1. gas-phase reaction Zr(iBu)Cl3 → ZrHCl3 + Me2C=CH2: ωB97M-V//PBE0-D3(BJ) in PySCF (remark: not checked against measurements; the saddle lies below the separated products) Δ‡H at 298 K (one step) 97.0 kJ mol⁻¹
2. the aqueous equilibrium [Sn(OH)6]²⁻ + H4SiO4 ⇌ [Sn(H3SiO4)(OH)5]²⁻ + H2O, ligand, in any protonation state: silicate: PBE0-D3(BJ)/SMD//B3LYP-D4 with 12 explicit outer waters (remark: not checked against measurements, and ωB97M-V/SMD's mean absolute error on binding constants is 1.8 log units) log Keq at 25 °C 4.9
3. nitrogen vacancy near the Al2O3/Al0.25Ga0.75N(0001) interface, 6.1 Å into the Al0.25Ga0.75N from interface 2 (N-face (000-1) Al0.25Ga0.75N against Al2O3), site bonded to 1 Al + 3 Ga: HSE (remark: one site in one model; a metastable level; this method missed its lab check) ε(+2/+1) − E_VBM, a-Al2O3 1.59 eV, thermodynamic transition level (+2/+1), energy below the conduction band minimum of amorphous Al2O3 3.85 eV
4. an isolated pair of neutral Co and Lu atoms, lowest electronic state found, relative to the separate atoms: scalar-relativistic ωB97M-V (remark: not checked against measurements) interaction energy ΔE_int at 0.3 Å 10472.9 eV, interaction energy ΔE_int at 0.35 Å 6932.5 eV, interaction energy ΔE_int at 0.4 Å 4668.4 eV, interaction energy ΔE_int at 0.45 Å 3230.0 eV, interaction energy ΔE_int at 0.5 Å 2299.1 eV, interaction energy ΔE_int at 0.6 Å 1229.8 eV
5. thermal ALD of CoSi on Co/Si-terminated CoSi(100) using the pulse sequence Co(acac)3/Si2Cl6/H2, doses: 10 Pa for 2 s then 100 Pa for 10 s then 100 Pa for 10 s, with 5 s purges, acac: acetylacetonate: a mean-field microkinetic model on rev-vdW-DF2 (worse than guessing on published processes) (remark: this model missed its lab check; the model has no sink for the precursor's carbon, so any that stays limits growth; some by-products' volatility is assumed; rests on which adsorbates are assumed to crowd each other; the precursor may go on decomposing, so the real window may end far lower; the film may be impure) lower limit of the ALD temperature window (scanned from 50 to 400 °C) 325 °C
6. gas-phase reaction MgCp(SiMe3) → MgCp + SiMe3: a collision-limit estimate on PBE0-D3(BJ) (remark: not checked against measurements) upper bound on log10(k∞/s⁻¹) at 200 °C -7.8, upper bound on log10(k∞/s⁻¹) at 300 °C -3.4, upper bound on log10(k∞/s⁻¹) at 400 °C -0.3
7. a-InGaZnO (In:Ga:Zn = 1:1:2), In atom (with a share of the trapped electrons; neighbours O at 2.14, 2.14, 2.39 and 2.46 Å; nearest metal Zn at 2.60 Å; 1.85 Å from the defect) at an O vacancy holding one H (charge -1; as H on metal; the missing O was bonded to 2 In and 2 Zn; nearest metals Zn at 1.6 Å, In at 1.9 Å, Zn at 2.3 Å, In at 2.8 Å and Zn at 3.5 Å): HSE06 ΔSCF on r2SCAN geometries (remark: not checked against measurements; a learned potential made the glass; metals trap two of the electrons, and in HSE06 such forms are almost never as stable as charge +1; without the cell's charged background, about 0.2 eV higher per unit of positive charge) In 3d chemical shift in binding energy, referenced to the average of all In sites in the defect-free film -0.42 eV
8. the gas-phase reaction Zr(CF3)(NMe2)3 → Zr(NMe2)3 + CF3: CCSD(T)//PBE0-D3(BJ) (remark: not checked against measurements) reaction enthalpy for bond cleavage at 298 K 339.9 kJ mol⁻¹
9. Mo (Im-3m), Pt migration by the vacancy mechanism, path: the lowest for long-range travel, on Mo's site, paired with a vacancy of Mo: GGA-PBEsol (remark: a rival form or path lies close; this method missed its lab check) Em(ΔV/V0 = -1.5%, hydrostatic strain) 1.347 eV, Em(ΔV/V0 = +1.5%, hydrostatic strain) 1.333 eV, Em at -2% biaxial (110) in-plane strain, most favourable orientation 1.295 eV, Em at +2% biaxial (110) in-plane strain, most favourable orientation 1.209 eV, migration energy at -1% strain under uniaxial stress along [100], most favorable orientation 1.311 eV, migration energy at +1% strain under uniaxial stress along [100], most favorable orientation 1.286 eV
10. InGaZnO4 (amorphous, low density, 5.53 g/cm³), O atom (bonded to 2 In and 1 Ga; 3.81 Å from the defect) at an O vacancy (charge 0; the missing O was bonded to 2 In and 1 Ga; nearest metals Ga at 1.8 Å, In at 1.8 Å, In at 2.7 Å, Ga at 2.9 Å and Zn at 3.3 Å): LAK on r2SCAN geometries (remark: such values missed their lab check; a learned potential made the glass) ¹⁷O C_Q 4.92 MHz
11. wurtzite-structure GaN containing 6.25 at.% magnesium and 2.08 at.% tungsten relative to total cations, unstressed, disorder represented by a single Ga44Mg3WN48 quasirandom cell: LDA (remark: not checked against measurements) static k value perpendicular to the c-axis at fixed strain 10.17, ε∥(0) for E ∥ c at fixed strain 11.52
12. a shorted capacitor of tetragonal (P4mm) BaTiO3 (001) between Au(001) electrodes, 16 cation planes thick, ending in TiO2 below and BaO above, fcc Au strained to fit the film, abrupt single-domain model, polarized toward the top interface, reached by spontaneous reversal from the opposite polarity: r2SCAN+rVV10 (remark: not checked against measurements) out-of-plane strain εzz in the middle of the film (vs. bulk at the same in-plane lattice constants) -0.1 %, avg. out-of-plane polar cation–anion offset (bulk) 0.14 Å